Computed values

Compound, System, Theory, Result
gaseous acnac, name: the neutral radical of the 4-methylamino-3-penten-2-onato ligand, ωB97X-D3(BJ), Hirshfeld Nα − Nβ for the CH group 0.49; Hirshfeld atomic spin population of oxygen 0.17
gaseous Hnacnac⁺, "doublet, cation of: N,N'-dimethyl-2,4-pentanediimine (enamine)", ωB97X-D3(BJ), Hirshfeld Nα − Nβ for the CH group 0.47; Hirshfeld spin population on the N atom not bonded to H 0.30
gaseous 1-C6H12⁺, "doublet, cation of: 1-hexene", ωB97X-D3(BJ), Hirshfeld Nα − Nβ for the CH group 0.23; Hirshfeld Nα − Nβ for the CH3 group 0.02
gaseous CF2=CFCH=CH2⁻, "doublet, anion of: 1,1,2-trifluoro-1,3-butadiene", ωB97X-D3(BJ), Hirshfeld Nα − Nβ for the CH group 0.04; lowest Hirshfeld spin population on one C atom that bears no H 0.15; highest Hirshfeld spin population on one C atom that bears no H 0.38; lowest Hirshfeld spin population (Nα − Nβ) on one F atom 0.01; highest fluorine atomic spin population (Hirshfeld) 0.07